At the r2SCAN level, an O atom (bonded to 3 In; to 3 In and 1 Zn without the defect; 2.70 Å from the defect) at an O vacancy (charge +2; the missing O was bonded to 3 In and 1 Zn; nearest metals In at 2.2 Å, In at 2.4 Å, In at 2.8 Å, In at 3.3 Å and Zn at 3.5 Å) in low-density amorphous InGaZnO4 (5.53 g/cm³) (remark: not checked against measurements; a learned potential made the glass; includes a lasting rearrangement of the glass; without the cell's charged background, about 0.2 eV higher per unit of positive charge; with the core hole its sign may differ) shows an initial-state O 1s binding-energy shift (relative to its element's mean in the defect-free film) of -0.27 eV and an initial-state O 1s binding-energy shift (relative to the same atom without the defect) of -0.52 eV.